formula & space group & system & method & quadrupole splitting (QS) at the Ir site [mm/s] & electric field gradient V$_{zz}$ at Ir [×10²¹ V/m²] & iridium electric field gradient (EFG) asymmetry parameter \\
\hline
tetragonal CaIrIn$_{5}$ & P4/mmm, tetragonal & 193Ir nuclear gamma resonance (NGR) spectrum & DFT-r2SCAN & 0.35 & 2.24 & 0.00 \\